Calculated properties

compound  space group  system  functional  result  measured
hcp titanium  -  uniaxially strained by +1.5% along [1-100]  DFT (PBE)  lattice parameter a 2.967 angstrom; cell length c 4.635 angstrom; crystallographic density D_x 4.545 g/cm3; mean nearest-neighbour distance 2.865 angstrom; shortest Ti–neighbor distance in the first coordination shell 2.865 angstrom; longest center-to-vertex distance in the Ti coordination polyhedron 2.967 angstrom  unstrained Ti (P63/mmc): density 4540 kg/m³, or 4.54 g/cm³ (at STP); unstrained Ti (hcp (α), P63/mmc): a = 2.95, c = 4.68 Å (293 K, X-ray diffraction)
TaNb3S8  P2/m  +1% biaxial strain in the (001) plane  PBE+D3(BJ)  longest center-to-vertex distance in the S coordination polyhedron 2.478 angstrom; out-of-plane strain ε_⊥ for the (001) orientation -0.387 %  -